At the r2SCAN meta-GGA level, BeB₂O₄ in I4̄2d shows a G of 203 GPa and a tensile modulus of 494 GPa. At the r2SCAN meta-GGA level, Au₂Ga₂Bi in P3̄m1 shows a D_calc of 11.18 g/cm³, an energy above the convex hull of competing phases of 64 meV/atom, a cohesive energy (E_coh) of 3.07 eV per atom and an electronic DOS g(EF) of 0.36 per eV per atom. At the r2SCAN meta-GGA level, CaMg₃Mn₂N₄ in P3m1 shows a formation energy from the elements of -0.74 eV per atom. At the r²SCAN+rVV10 level, half-Heusler VFeSb shows an average volume per atom of 16.4 A^3/atom. At the HSE06 hybrid DFT level, half-Heusler HfCoSb in F-43m shows a calculated smallest direct gap of 2.49 eV. At the r2SCAN meta-GGA level, CsRb2HfF7 in P4/mbm shows a formation energy from the elements of -3.54 eV per atom. At the PBEsol+DMFT at 600 K, paramagnetic level, LiMnF₄ in P2₁/c (double counting: following, kelvin: 600) shows a DMFT-calculated electronic gap of the paramagnet of 3.0 eV, a DMFT long-time local moment along one axis in the paramagnetic state, maximum over sites of 3.9 μB and a largest instantaneous local magnetic moment along one axis from DMFT of 3.98 μB. At the r²SCANh level, CuAsS₂ in I4̄2d shows a calculated smallest direct gap of 1.15 eV, a D_calc of 4.00 g/cm³ and an energy above the convex hull of competing phases of 287 meV/atom. At the r2SCAN meta-GGA level, Mg4ZnPbBi2 in R3m shows a total magnetic moment per atom of 0.00 μ_B/atom. At the r²SCAN+U level, FeI2 in C2/m shows a formation energy from the elements of -0.43 eV per atom. Experimentally, FeI2 (P-3m1) has a formation enthalpy of -113 kJ/mol (298 K). According to HSE06 hybrid DFT, Ba₂PrTaO₆ in C2/m has a D_calc of 7.20 g/cm³ and an energy above the convex hull of competing phases of -18 meV/atom. At the r2SCAN meta-GGA level, ordered Zr₂.₅Ti₁.₅MoCu in P4mm shows a D_calc of 6.94 g/cm³, a cohesive energy (E_coh) of 5.18 eV per atom and an electronic DOS g(EF) of 1.067 per eV per atom. At the DFT (PBE) level, Y₃BiTe₃ in R3m shows an average volume per atom of 35.4 A^3/atom. At the r²SCAN+rVV10 level, Ba₂BrF₃ in P3̄m1 shows a D_calc of 5.30 g/cm³ and a cohesive energy (E_coh) of 5.26 eV per atom. According to r²SCAN+U, CoMnTeO6 in P42nm has an average volume per atom of 10.4 A^3/atom. According to r2SCAN meta-GGA, CeTl in Cmcm has a largest atomic magnetic moment of 1.10 μB, a magnetization of 0.23 T, an abs((N_↑ − N_↓)/(N_↑ + N_↓)) at EF of 54 % and a FM stabilisation energy against the most favourable competing order of 15 meV per magnetic atom. At the HSEsol level, LaCuSe2 in P21/c shows a calculated energy band gap of 1.71 eV. At the PBE+U level, NiTcO3 in R-3 shows a D_calc of 6.41 g/cm³. At the r2SCAN meta-GGA level, Sc3Ni4Si4 in Immm shows a D_calc of 5.16 g/cm³, an energy above the convex hull of competing phases of -1 meV/atom, a cohesive energy (E_coh) of 5.35 eV per atom and an electronic DOS g(EF) of 0.43 per eV per atom. At the DFT (PBE) level, La₂MnGaO₆ in I4/m shows a D_calc of 6.81 g/cm³, an energy above the convex hull of competing phases of 58 meV/atom, a cohesive energy (E_coh) of 5.96 eV per atom and an electronic DOS g(EF) of 0.02 per eV per atom. At the r2SCAN meta-GGA level, W₂OsB in Pnma shows an average volume per atom of 12.9 A^3/atom. At the r²SCAN+U level, SrMn₅O₆ in P31m shows a largest atomic magnetic moment of 4.01 μB, a magnetization of 0.00 T and a FM stabilisation energy against the most favourable competing order of -105 meV per magnetic atom. According to vdW-DF-cx, Li₂CuTaSe₄ in I222 has a D_calc of 5.22 g/cm³ and an energy above the convex hull of competing phases of 71 meV/atom. According to r2SCAN meta-GGA, RaLaCuSe₃ in Cmcm has a formation energy from the elements of -1.84 eV per atom. At the r²SCAN+rVV10 level, CsCoFeO₄ in I4̄ shows a total magnetic moment per atom of 0.00 μ_B/atom. At the r²SCAN, for the best-conducting or the mean polarisation level, GdFeSi in P4/nmm (wavelength: 633, thickness: 10) shows an energy ħω_pl of the lowest plasma resonance (highest-conductivity or mean polarisation) of 15.90 eV. At the HSE06 hybrid DFT level, K₂NaLuF₆ in I4/m shows a calculated smallest direct gap of 8.46 eV, a D_calc of 3.93 g/cm³ and an energy above the convex hull of competing phases of 6 meV/atom. According to HSE06 hybrid DFT, Pb2Bi2O4Te in I4/mmm has a total magnetic moment per atom of 0.00 μ_B/atom. According to r2SCAN meta-GGA, FeAl2O4 in I41/amd has a total magnetic moment per atom of 0.00 μ_B/atom. According to r²SCANh, GeAsTe in R-3m has a formation energy from the elements of -0.01 eV per atom. At the derived from G0W0@HSE06 level, Ba5(Se3)(HF2)2F6 in P1 (start: HSE06) shows a one-shot GW bandgap correction ΔEg on top of HSE06 of 1.20 eV. At the r²SCAN+rVV10 level, W2CCl2 in P-3m1 shows a formation energy from the elements of -0.35 eV per atom.